First-principles data

Task: estimate the r²SCAN+rVV10 result for substitutional Si on the Ga site at the 180° domain wall lying in the (11-20) plane of wurtzite GaN (inversion boundary with armchair structure, defects carrying charge +1, one in each 114 Å² of the wall plane).
Answer: d_min(Si) at the lowest-energy domain-wall site 1.75 angstrom, QTAIM (Bader) net charge of Si at its lowest-energy position at the domain wall 3.15 e, distance from Si to its nearest bonded neighbour in the preferred domain 1.78 angstrom and Bader partial charge of the silicon atom in its preferred domain 3.14 e